{"compound": "TaTiW2", "space_group": "Pm-3m", "method": "DFT (r2SCAN)", "calculated density [g/cm^3]": 15.08, "mean nearest-neighbor separation [angstrom]": 2.771, "lattice parameter along the a axis [angstrom]": 6.405}
{"compound": "hexagonal Cu4GeSiTi3", "space_group": "P-6, #174", "method": "DFT (r2SCAN)", "calculated density [g/cm^3]": 6.676, "mean nearest-neighbor separation [angstrom]": 2.418, "lattice parameter along the a axis [angstrom]": 6.116, "lattice parameter c [angstrom]": 3.828, "average Ti-site bond length (15 nearest neighbors) [angstrom]": 2.884}
{"compound": "orthorhombic CGe2Si11", "space_group": "Imm2, #44", "method": "DFT (r2SCAN)", "calculated density [g/cm^3]": 2.937, "mean nearest-neighbor separation [angstrom]": 2.287, "lattice parameter along the a axis [angstrom]": 3.755, "b lattice parameter [angstrom]": 3.759, "lattice parameter c [angstrom]": 37.34, "average Ge-site bond length (4 nearest neighbors) [angstrom]": 2.358}
{"compound": "WIr2", "space_group": "C2/m", "method": "DFT (r2SCAN)", "calculated density [g/cm^3]": 21.45, "mean nearest-neighbor separation [angstrom]": 2.710, "lattice parameter along the a axis [angstrom]": 10.03, "b lattice parameter [angstrom]": 2.760, "lattice parameter c [angstrom]": 6.555, "lattice parameter β (conventional cell) [degrees]": 104.0}
{"compound": "orthorhombic Pt3Sb2Zn", "space_group": "Cmcm, #63", "method": "DFT (r2SCAN)", "calculated density [g/cm^3]": 12.76, "mean nearest-neighbor separation [angstrom]": 2.666, "lattice parameter along the a axis [angstrom]": 12.13, "b lattice parameter [angstrom]": 6.988, "lattice parameter c [angstrom]": 5.492, "average Zn-site bond length (6 nearest neighbors) [angstrom]": 2.682}
{"compound": "TaAg5Zn4", "space_group": "P4/mmm", "method": "DFT (r2SCAN)", "calculated density [g/cm^3]": 10.26, "mean nearest-neighbor separation [angstrom]": 2.768, "lattice parameter along the a axis [angstrom]": 2.875, "lattice parameter c [angstrom]": 19.22, "average Ag-site bond length (12 nearest neighbors) [angstrom]": 2.824}
{"compound": "TaTi3Si2", "space_group": "Fmm2", "method": "DFT (r2SCAN)", "calculated density [g/cm^3]": 6.776, "mean nearest-neighbor separation [angstrom]": 2.576, "lattice parameter along the a axis [angstrom]": 4.954, "b lattice parameter [angstrom]": 8.655, "lattice parameter c [angstrom]": 8.705, "average Ta-site bond length (15 nearest neighbors) [angstrom]": 2.987}
{"compound": "hexagonal CdNi2Y", "space_group": "P6_3/mmc, #194", "method": "DFT (r2SCAN)", "calculated density [g/cm^3]": 7.622, "mean nearest-neighbor separation [angstrom]": 2.674, "lattice parameter along the a axis [angstrom]": 4.408, "lattice parameter c [angstrom]": 8.252, "average Cd-site bond length (6 nearest neighbors) [angstrom]": 2.656}
{"compound": "tetragonal Co2GaMn", "space_group": "P4/mmm, #123", "system": "P4/mmm-type order, 33% pairs of dissimilar atoms", "method": "DFT (r2SCAN)", "calculated density [g/cm^3]": 8.588, "mean nearest-neighbor separation [angstrom]": 2.476}
{"compound": "monoclinic AuH2NaS2", "space_group": "Pm, #6", "method": "DFT (r2SCAN)", "calculated density [g/cm^3]": 4.540, "mean nearest-neighbor separation [angstrom]": 1.751, "lattice parameter along the a axis [angstrom]": 3.854, "b lattice parameter [angstrom]": 4.390, "lattice parameter c [angstrom]": 6.187, "lattice parameter β (conventional cell) [degrees]": 91.21}
{"compound": "orthorhombic Al10Cu2Ir3Pt", "space_group": "Amm2, #38", "method": "DFT (r2SCAN)", "calculated density [g/cm^3]": 8.664, "mean nearest-neighbor separation [angstrom]": 2.557, "lattice parameter along the a axis [angstrom]": 5.794, "b lattice parameter [angstrom]": 7.035, "lattice parameter c [angstrom]": 10.99, "average Ir-site bond length (12 nearest neighbors) [angstrom]": 2.708}
{"compound": "trigonal Ge4PdV7", "space_group": "P-3m1, #164", "method": "DFT (PBEsol)", "calculated density [g/cm^3]": 7.776, "mean nearest-neighbor separation [angstrom]": 2.490, "lattice parameter along the a axis [angstrom]": 4.261, "lattice parameter c [angstrom]": 10.24, "d_avg (V site to first-shell neighbours) [angstrom]": 2.699}
{"compound": "monoclinic B3Ti2Zr2", "space_group": "C2/m, #12", "method": "DFT (r2SCAN)", "calculated density [g/cm^3]": 4.924, "mean nearest-neighbor separation [angstrom]": 2.281, "lattice parameter along the a axis [angstrom]": 11.06, "b lattice parameter [angstrom]": 3.418, "lattice parameter c [angstrom]": 5.682, "lattice parameter β (conventional cell) [degrees]": 102.9}
{"compound": "HgIn4P4Te", "space_group": "R3m", "method": "DFT (r2SCAN)", "calculated density [g/cm^3]": 5.525, "mean nearest-neighbor separation [angstrom]": 2.573, "lattice parameter along the a axis [angstrom]": 4.234, "lattice parameter c [angstrom]": 52.93, "average P-site bond length (4 nearest neighbors) [angstrom]": 2.567}
{"compound": "Zn3CdSi4As6Sb2", "space_group": "P1", "method": "DFT (r2SCAN)", "calculated density [g/cm^3]": 4.906, "mean nearest-neighbor separation [angstrom]": 2.427, "lattice parameter along the a axis [angstrom]": 6.916, "b lattice parameter [angstrom]": 6.973, "lattice parameter c [angstrom]": 8.201, "average Si-site bond length (4 nearest neighbors) [angstrom]": 2.427}
{"compound": "MnOs4Co2Pd", "space_group": "I4/mmm", "method": "DFT (PBEsol)", "calculated density [g/cm^3]": 16.68, "mean nearest-neighbor separation [angstrom]": 2.571, "lattice parameter along the a axis [angstrom]": 6.173, "lattice parameter c [angstrom]": 5.437, "average Os-site bond length (8 nearest neighbors) [angstrom]": 2.571}
{"compound": "Na2Li2MoO4", "space_group": "C2/m", "method": "DFT (r2SCAN)", "calculated density [g/cm^3]": 3.548, "mean nearest-neighbor separation [angstrom]": 2.028, "lattice parameter along the a axis [angstrom]": 10.70, "b lattice parameter [angstrom]": 3.196, "lattice parameter c [angstrom]": 7.631, "lattice parameter β (conventional cell) [degrees]": 128.0}
{"compound": "A15 Mo3Pt", "space_group": "Pm-3n, #223", "system": "(001) biaxial strain, ε = +2%", "method": "DFT (r2SCAN)", "calculated density [g/cm^3]": 12.56, "mean nearest-neighbor separation [angstrom]": 2.569, "shortest Mo nearest-neighbour distance [angstrom]": 2.464, "d_max from Mo to its first coordination shell [angstrom]": 3.107, "strain perpendicular to the (001) plane [%]": -1.252}
{"compound": "monoclinic Au2B2S2SeTe", "space_group": "C2, #5", "method": "hybrid DFT (HSE06)", "calculated density [g/cm^3]": 7.557, "mean nearest-neighbor separation [angstrom]": 2.109, "lattice parameter along the a axis [angstrom]": 10.20, "b lattice parameter [angstrom]": 5.672, "lattice parameter c [angstrom]": 6.265, "lattice parameter β (conventional cell) [degrees]": 123.7}
{"compound": "orthorhombic WZr3", "space_group": "Immm, #71", "method": "DFT (r2SCAN)", "calculated density [g/cm^3]": 8.972, "mean nearest-neighbor separation [angstrom]": 2.838, "lattice parameter along the a axis [angstrom]": 3.434, "b lattice parameter [angstrom]": 4.929, "lattice parameter c [angstrom]": 10.01, "average Zr-site bond length (8 nearest neighbors) [angstrom]": 3.085}
{"compound": "trigonal Cu4Pt3Ta3", "space_group": "P3m1, #156", "method": "DFT (r2SCAN)", "calculated density [g/cm^3]": 15.32, "mean nearest-neighbor separation [angstrom]": 2.703, "lattice parameter along the a axis [angstrom]": 2.792, "lattice parameter c [angstrom]": 22.20, "average Pt-site bond length (12 nearest neighbors) [angstrom]": 2.777}
{"compound": "orthorhombic Cd3MgSe3Te", "space_group": "Amm2, #38", "method": "DFT (PBEsol)", "calculated density [g/cm^3]": 5.165, "mean nearest-neighbor separation [angstrom]": 2.646, "lattice parameter along the a axis [angstrom]": 4.362, "b lattice parameter [angstrom]": 8.711, "lattice parameter c [angstrom]": 12.29, "average Cd-site bond length (4 nearest neighbors) [angstrom]": 2.685}
{"compound": "orthorhombic Nb3NiV5", "space_group": "Imm2, #44", "method": "DFT (r2SCAN)", "calculated density [g/cm^3]": 7.491, "mean nearest-neighbor separation [angstrom]": 2.610, "lattice parameter along the a axis [angstrom]": 3.153, "b lattice parameter [angstrom]": 9.027, "lattice parameter c [angstrom]": 9.224, "average Ni-site bond length (14 nearest neighbors) [angstrom]": 2.834}
{"compound": "tetragonal HgIn2S4", "space_group": "I-4, #82", "method": "DFT (PBEsol)", "calculated density [g/cm^3]": 5.246, "mean nearest-neighbor separation [angstrom]": 2.486, "lattice parameter along the a axis [angstrom]": 5.647, "lattice parameter c [angstrom]": 11.09, "average S-site bond length (3 nearest neighbors) [angstrom]": 2.502, "measured": "HgIn2S4 (spinel, Fd-3m): density = 5.815 g/cm³ (calculated from lattice parameter, X-ray density)"}